Computed values

- rhombohedral Zr₂CuN (space group R-3m): DFT-PBEsol lowest ω_opt(Γ) (< 0 if imaginary) 120.9 cm-1
- tetragonal Ag₂PdZr (space group I4/mmm): DFT (LDA) lowest ω_opt(Γ) (< 0 if imaginary) 126.0 cm-1
- Ba2MgIn3 (space group Cm), +0.75% biaxial strain in the (001) plane: DFT (r2SCAN) lowest ω_opt(Γ) (< 0 if imaginary) 56.20 cm-1
- monoclinic Ag₄SrBa₃Se₆ (space group Cm), -1.5% biaxial (100) strain at constant perpendicular cell length: DFT (r2SCAN) lowest ω_opt(Γ) (< 0 if imaginary) 39.03 cm-1